Br-covered W(110) at a coverage of 14.2 Br atoms/nm², starting from the clean surface, 0.85 nm² supercell by r2SCAN+rVV10 (remark: a rebuilt layer, which a real surface needn't reach; from a provisional projection) → mean Br-W ICOHP (added Br bonded to 1 W) -3.99 eV, mean Br-W bond order ICOBI (added Br bonded to 1 W) 0.82